| Formula | Space group | Theory | Remark | Alloy formation enthalpy from the P2 parent compounds CdZn₂SeTe₂ and HgZn₂SeTe₂ [meV/atom] |
|---|---|---|---|---|
| Zn₄HgCdSe₂Te₄ | P2, #3 | HSE06 | doubtful: it includes the strain energy of another functional's geometry | 0.055 |